Simulation summary

BaPbTa2O6 (P4/mmm, no. 123) ((001) in-plane biaxial strain of +2%, no out-of-plane cell relaxation) was studied in DFT (r2SCAN), where its mean nearest-neighbor separation equals 2.229 angstrom, its distance from tantalum to the closest atom in its first coordination shell equals 2.032 angstrom and its longest center-to-vertex distance in the Ta coordination polyhedron equals 2.077 angstrom. FeNi5 (Pmmm, no. 47) (+2.25% [001]/[010] shear strain) was studied in DFT-PBEsol, where its mean nearest-neighbor separation equals 2.437 angstrom, its distance from iron to the closest atom in its first coordination shell equals 2.442 angstrom and its longest center-to-vertex distance in the Fe coordination polyhedron equals 2.481 angstrom. In2Ga3As4Sb (R3m) (on the lattice of In2Ga3P4Sb) was studied in DFT (r2SCAN), where its mean nearest-neighbor separation equals 2.452 angstrom and its average nearest-neighbor distance at the 4-coordinate As site equals 2.494 angstrom. Within DFT-PBEsol, AgMg5 (I4/mcm, no. 140) (using the AgCd5 cell parameters) is found to have a mean nearest-neighbor separation of 2.800 angstrom and an average distance from the Mg site to its first coordination shell of 3.003 angstrom. Within DFT-PBEsol, LaLuSc2Se6 (P3m1, no. 156) (-4.5% axial strain along [1-100] at fixed cross-section) is found to have a mean nearest-neighbor separation of 2.720 angstrom, a distance from lanthanum to the closest atom in its first coordination shell of 2.818 angstrom and a longest center-to-vertex distance in the La coordination polyhedron of 3.346 angstrom. K3Na6SbAs2O12 (I222, no. 23) (using the Rb3Na6SbAs2O12 cell parameters) was studied in hybrid DFT (HSE06), where its mean nearest-neighbor separation equals 2.040 angstrom and its average distance from the K site to its first coordination shell equals 2.937 angstrom. Nb6MoRu (I4/mmm) (+3.6% shear strain between [110] and [001]) was studied in DFT (r2SCAN), where its mean nearest-neighbor separation equals 2.756 angstrom, its distance from molybdenum to the closest atom in its first coordination shell equals 2.746 angstrom and its longest center-to-vertex distance in the Mo coordination polyhedron equals 2.813 angstrom. M-Nb2O5 (+2% axial strain along [110] at fixed cross-section) was studied in hybrid DFT (HSE06), where its mean nearest-neighbor separation equals 1.851 angstrom, its distance from oxygen to the closest atom in its first coordination shell equals 1.760 angstrom and its longest center-to-vertex distance in the O coordination polyhedron equals 2.016 angstrom. Within DFT (r2SCAN), Pt2Al3 (P-3m1, no. 164) (+2.4% axial strain along [0001] at fixed cross-section) is found to have a mean nearest-neighbor separation of 2.552 angstrom, a distance from aluminum to the closest atom in its first coordination shell of 2.542 angstrom and a longest center-to-vertex distance in the Al coordination polyhedron of 3.070 angstrom. Mn2Pd3Ni (C2/m, no. 12) (-2.4% axial strain along [010] at fixed cross-section) was studied in DFT (r2SCAN), where its mean nearest-neighbor separation equals 2.630 angstrom, its distance from manganese to the closest atom in its first coordination shell equals 2.626 angstrom and its longest center-to-vertex distance in the Mn coordination polyhedron equals 2.959 angstrom. Within DFT (r2SCAN), Cr4BC (I422, no. 97) ((001) in-plane biaxial strain of +1.6%, no out-of-plane cell relaxation) is found to have a mean nearest-neighbor separation of 2.163 angstrom, a distance from chromium to the closest atom in its first coordination shell of 2.179 angstrom and a longest center-to-vertex distance in the Cr coordination polyhedron of 2.740 angstrom. ordered CdS0.5Se0.5 (R-3m, no. 166) (+4.5% [1-100]/[11-20] shear strain) was studied in DFT (r2SCAN), where its mean nearest-neighbor separation equals 2.733 angstrom, its distance from selenium to the closest atom in its first coordination shell equals 2.793 angstrom and its longest center-to-vertex distance in the Se coordination polyhedron equals 2.851 angstrom. L10 VRh (+2% axial strain along [100] at fixed cross-section) was studied in DFT (r2SCAN), where its mean nearest-neighbor separation equals 2.656 angstrom, its distance from vanadium to the closest atom in its first coordination shell equals 2.656 angstrom and its longest center-to-vertex distance in the V coordination polyhedron equals 2.774 angstrom. VSnS3Se (Ima2, no. 46) ((001) in-plane biaxial strain of +2%, no out-of-plane cell relaxation) was studied in DFT-PBEsol, where its mean nearest-neighbor separation equals 2.405 angstrom, its distance from selenium to the closest atom in its first coordination shell equals 2.537 angstrom and its longest center-to-vertex distance in the Se coordination polyhedron equals 2.932 angstrom. ZnO (F-43m) (+1.12% shear strain between [110] and [001]) was studied in DFT-PBEsol, where its mean nearest-neighbor separation equals 1.970 angstrom, its distance from oxygen to the closest atom in its first coordination shell equals 1.970 angstrom and its longest center-to-vertex distance in the O coordination polyhedron equals 1.971 angstrom. BaSrTl4Se4 (P2/m) (on the lattice of BaSrTl4S4) was studied in r2SCAN+rVV10, where its mean nearest-neighbor separation equals 3.003 angstrom and its average nearest-neighbor distance at the 6-coordinate Se site equals 3.054 angstrom. Within hybrid DFT (HSE06), NiGeO3 (R-3) (on the lattice of NiTiO3) is found to have a mean nearest-neighbor separation of 1.920 angstrom and an average nearest-neighbor distance at the 6-coordinate Ge site of 1.925 angstrom. Within DFT (r2SCAN), ScGe2 (Cmcm, no. 63) ((001) in-plane biaxial strain of -2.4%, no out-of-plane cell relaxation) is found to have a mean nearest-neighbor separation of 2.652 angstrom, a distance from scandium to the closest atom in its first coordination shell of 2.754 angstrom and a longest center-to-vertex distance in the Sc coordination polyhedron of 3.006 angstrom. Ti2NiAl3 (Cmmm, no. 65) (using the Ti2PtAl3 cell parameters) was studied in DFT (r2SCAN), where its mean nearest-neighbor separation equals 2.716 angstrom and its average nearest-neighbor distance at the 12-coordinate Ni site equals 2.756 angstrom. Within DFT-PBEsol, Zr2PdMn3Al2 (P3m1) (+1.6% biaxial strain in the (10-10) plane, other dimensions held) is found to have a mean nearest-neighbor separation of 2.571 angstrom, a distance from palladium to the closest atom in its first coordination shell of 2.555 angstrom and a longest center-to-vertex distance in the Pd coordination polyhedron of 2.886 angstrom. La2YNi9 (R-3m) (+2.25% shear strain between [0001] and [1-100]) was studied in DFT (r2SCAN), where its mean nearest-neighbor separation equals 2.536 angstrom, its distance from nickel to the closest atom in its first coordination shell equals 2.399 angstrom and its longest center-to-vertex distance in the Ni coordination polyhedron equals 2.631 angstrom. Within hybrid DFT (HSE06), PbAu2SiSe4 (I222) (on the lattice of BaAu2SiSe4) is found to have a mean nearest-neighbor separation of 2.464 angstrom and an average nearest-neighbor distance at the 8-coordinate Pb site of 3.512 angstrom. Within DFT (r2SCAN), Hf3Ga2 (P4/mbm, no. 127) (using the Hf3Si2 cell parameters) is found to have a mean nearest-neighbor separation of 2.614 angstrom and an average nearest-neighbor distance at the 9-coordinate Ga site of 2.736 angstrom. TiNi2 (Fd-3m, no. 227) (using the TiMo2 cell parameters) was studied in DFT-PBEsol, where its mean nearest-neighbor separation equals 2.744 angstrom and its average nearest-neighbor distance at the 6-coordinate Ni site equals 2.595 angstrom.